crystal; space group; system; method; remark; surface energy [J/m²]
In2ZrSe3; P21/m; (20-1) surface; r2SCAN+rVV10; -; 0.25
cubic double perovskite Ba2YbTaO6; -; (110) face; r2SCAN+rVV10; -; 1.67
Pd2AgBi; No. 225; (331) face; r²SCAN; -; 0.94
In3GaO6; No. 206; (111) face; r²SCAN; -; 0.96
Li2ZnF4; No. 91; (001) face; r²SCAN; may be polar; 1.02
LiMgAg3; P4/mmm; (111) surface; r²SCAN; -; 0.89
Au3Sb(NO2)4(NO3)16; No. 2; (-111) face; r2SCAN+rVV10; -; 0.21
BaAu2S2; No. 141; (001) face; r2SCAN+rVV10; -; 0.71
Pt3Ge2; No. 63; (130) face; PBEsol; -; 1.14
Zn32O16TeSe15; No. 82; (100) face; r²SCAN; -; 1.39
Y2NiIr3; No. 166; (01-15) face, no spin; r²SCAN; -; 2.00
LiIr; No. 187; (0001) face, another cut; r²SCAN; -; 1.85
CaBi2Se4; P2/m; (10-2) surface; r²SCAN; -; 0.24
PrFe2GeC; No. 63; (001) face; r²SCAN; -; 1.84
Mg3CdS4; No. 115; (100) face; r2SCAN+rVV10; -; 0.73
double perovskite La2ZnTiO6; -; (010) face; r²SCAN; -; 1.15